Simulation summary

Crystal; Space group; Case; Functional; Remark; Defect formation enthalpy ΔH_f [eV]
In7AlAs8; R3m; neutral In interstitial, 48-atom cell, from the pure elements; DFT (LDA); doubtful: it includes the strain energy of another functional's geometry; 2.25
Ca2AgCu4As3; P-4m2; neutral As vacancy (4-fold site), 30-atom cell, from the pure elements; PET-MAD-S 1.6 (machine-learned potential); -; 2.32
Ga₄Co₂Hf₃; P3; neutral missing cobalt atom (V_{Co}) (next to 3 Ga and 6 Hf), supercell size: 27 atoms, reference: pure elements; DFT-PBEsol; -; 1.94
AlIn₂Mg₉; P4/mmm; neutral native aluminum interstitial (Alᵢ), supercell size: 48 atoms, reference: pure elements; r2SCAN+SOC; doubtful: it includes the strain energy of another functional's geometry; 1.53
Ta2NbWS8; Pmm2; neutral Ta vacancy (site 2 of 2), 24-atom cell, from the pure elements; rVV10; -; 4.97
Al₂CuPt₂Ru; P4̄m2; neutral missing ruthenium atom (V_{Ru}), supercell size: 24 atoms, reference: pure elements; DFT-HSE06; doubtful: it includes the strain energy of another functional's geometry; 0.03
W₅V₃; P4/mmm; neutral vanadium on the tungsten site (next to 5 V and 9 W), 32-atom supercell, V-rich conditions; DFT-r2SCAN; -; -0.03
Pt2CuGa; I4/mmm; neutral Ga vacancy, 32-atom cell, from the pure elements; DFT-r2SCAN; -; 2.49
ZnCu₃; C2/m; neutral missing copper atom (V_{Cu}) (site 2 of 3), 32-atom supercell, Zn-rich conditions; DFT-PBEsol; -; 0.93
FeMn₇; Fm3̄m; neutral iron on the manganese site (Fe_{Mn}) (next to 12 Mn), 32-atom supercell, Fe-rich conditions; DFT-PBEsol; -; -0.04
SnPt2S2Se4; Cm; neutral Se vacancy (site 1 of 4), 36-atom cell, from the pure elements; rVV10; -; 1.75
ordered CuGa₀.₅Al₀.₅O₂; Pmma; neutral gallium on the copper site (Ga_{Cu}) (site 2 of 2), supercell size: 32 atoms, reference: pure elements; BEEF-vdW; doubtful: it includes the strain energy of another functional's geometry; 0.59
NbZr₂CN₂; I4/mmm; neutral missing zirconium atom (V_{Zr}), supercell size: 30 atoms, reference: pure elements; DFT-HSE06; doubtful: it includes the strain energy of another functional's geometry; 3.50
W₅Ta₇; Cmmm; neutral tantalum on the tungsten site (Ta_{W}) (next to 8 Ta), 24-atom supercell, W-rich conditions; mBEEF; doubtful: it includes the strain energy of another functional's geometry; 0.29
RhIr₂; P4/mmm; neutral iridium on the rhodium site (Ir_{Rh}), 54-atom supercell, Ir-rich conditions; DFT-r2SCAN; -; -0.07
Pd₄MgSr₂Sb₃; P4̄m2; neutral missing antimony atom (V_{Sb}) (5-fold site), supercell size: 30 atoms, reference: pure elements; OFR2; doubtful: it includes the strain energy of another functional's geometry; 2.87
SrMg11Ni; C2/m; neutral Mg-on-Ni antisite, 52-atom cell, from the pure elements; DFT (LDA); doubtful: it includes the strain energy of another functional's geometry; -0.19
ordered HfS₁.₅Se₀.₅; P2₁/m; neutral missing sulfur atom (V_{S}) (site 2 of 3), supercell size: 24 atoms, reference: pure elements; DFT-PBEsol; doubtful: it includes the strain energy of another functional's geometry; 4.05
Ni₂CoTi₂Si₁₀; R3̄m; neutral missing silicon atom (V_{Si}) (next to 1 Co, 3 Ni and 6 Si), supercell size: 45 atoms, reference: pure elements; GAM; doubtful: it includes the strain energy of another functional's geometry; 2.22
Mg5Ni; P-62m; neutral Mg-on-Ni antisite, 36-atom cell, Ni-rich; DFT-HSE06; doubtful: it includes the strain energy of another functional's geometry; 0.19
Sn₄AuPd₃Ba₂; P4̄m2; neutral gold on the palladium site (Au_{Pd}) (4-fold site), supercell size: 30 atoms, reference: pure elements; DFT-PBEsol; -; 0.17
HfBiCuS₄; Imma; neutral hafnium on the bismuth site (Hf_{Bi}), supercell size: 28 atoms, reference: pure elements; r2SCAN-L; doubtful: it includes the strain energy of another functional's geometry; -3.43
V₂CS₂; P3̄m1; neutral sulfur on the carbon site (S_{C}), supercell size: 35 atoms, reference: pure elements; MACE-MPA-0 (machine-learned potential); doubtful: it includes the strain energy of another functional's geometry; 0.41
Rb2GeAs2; Ibam; neutral Rb vacancy, 30-atom cell, from the pure elements; DFT-PBEsol; -; 1.90
PdKH; Cmcm; neutral missing potassium atom (V_{K}), supercell size: 36 atoms, reference: pure elements; DFT-r2SCAN; -; 2.49
CrTaP; P31m; neutral missing chromium atom (V_{Cr}), supercell size: 27 atoms, reference: pure elements; DFT-r2SCAN; doubtful; 0.60
FeNaFr₂Cl₆; Fm3̄m; neutral oxygen interstitial (Oᵢ), supercell size: 30 atoms, reference: pure elements; DFT-r2SCAN; -; 2.77
InAl3Sb4; I-42m; neutral Li interstitial, 32-atom cell, from the pure elements; BEEF-vdW; doubtful: it includes the strain energy of another functional's geometry; 0.43
Ti₂Si₃; P6₃/mmc; neutral missing titanium atom (V_{Ti}), 40-atom supercell, Si-rich conditions; DFT-r2SCAN; -; 2.25
KCsSeF₆; P312; neutral lithium interstitial (Liᵢ), supercell size: 27 atoms, reference: pure elements; AM05; -; 0.14
Al₄CuRh₅; P4/mmm; neutral aluminum on the copper site (Al_{Cu}), supercell size: 40 atoms, reference: pure elements; r2SCAN+SOC; doubtful: it includes the strain energy of another functional's geometry; -2.64
Ge₂SbSe₃; P1̄; neutral native antimony interstitial (Sbᵢ), supercell size: 36 atoms, reference: pure elements; DFT-HSE06; doubtful: it includes the strain energy of another functional's geometry; 1.26